m-HfO2, (Li_{i} + Ca_{Hf}) complex by PBE0 (remark: the host may rearrange around Ca_Hf–Li_i(+1); the host may rearrange around Ca_Hf(0)) -> pair binding energy (Ca_{Hf}^0 + Li_{i}^+1 -> (Ca_{Hf}-Li_{i})^+1, energy cost of separating the pair) 0.16 eV
alpha-Al2O3 [#167], (H_{i} + V_{Al}) complex by HSE06 (remark: v_Al can rearrange into a lower defect) -> pair binding energy (Fermi level in the middle of the gap, energy cost of separating the pair) 2.72 eV, pair binding energy (neutral pair from neutral constituents, energy cost of separating the pair) 6.85 eV
monoclinic ZrO2 [P21/c], Ca on Zr's site next to a vacancy of O by HSE06 (remark: the host may rearrange around Ca_Zr(0)) -> pair binding energy (neutral pair from neutral constituents, energy cost of separating the pair) 6.62 eV
HfZrO4 [Pc], interstitial O next to interstitial O, an ordered alloy by PBE0 (remark: the host may rearrange around O_i–O_i(+4); O_i–O_i(+4) may not be converged; the host may rearrange around O_i(+2)) -> pair binding energy (O_{i}^+2 + O_{i}^+2 -> (O_{i}-O_{i})^+4, energy cost of separating the pair) 0.20 eV
4H-SiC [P63mc], S on C's site next to interstitial H by HSE06 -> pair binding energy (Fermi level in the middle of the gap, energy cost of separating the pair) 1.29 eV, pair binding energy (Fermi level at the conduction band minimum, energy cost of separating the pair) 0.75 eV, pair binding energy (neutral pair from neutral constituents, energy cost of separating the pair) 2.70 eV